DFT results

| Formula | Method | Remark | Result |
|---|---|---|---|
| the reaction C2* → 2 C* on Al-terminated Ni2Al3(10-11) | rev-vdW-DF2 | the saddle has no imaginary mode on a rigid slab; a much lower path may exist | C-C distance in the transition state (breaking bond) 2.25 Å; net Bader charge on the adsorbate in the transition state -4.53 e; zero-point correction to the forward barrier -0.04 eV |
| surface reaction cyclo[C(O)CCHCHCCCH2CH2](a) → CHCHCC(O)CH2CH2CC(a) on the Ir(100) facet | rev-vdW-DF2 | - | C-C distance in the transition state (breaking bond) 1.92 Å; magnitude of the transition state's imaginary frequency (rigid slab) 445 cm-1; net Bader charge on the adsorbate in the transition state -1.01 e; zero-point correction to the forward barrier -0.06 eV |
| elementary step cyclo[CCHCHCHCHCH]_ads → CHCHCHCHCHC_ads at the Al/Ru-terminated RuAl(110) surface | rev-vdW-DF2 | - | C-C distance in the transition state (breaking bond) 2.13 Å; magnitude of the transition state's imaginary frequency (rigid slab) 235 cm-1; net Bader charge on the adsorbate in the transition state -1.65 e; zero-point correction to the forward barrier -0.07 eV |